DFT results

| compound | symmetry | functional | K_0 [GPa] |
|---|---|---|---|
| hexagonal Ca2PdAuAs2 | P-6m2 | r²SCAN | 72 |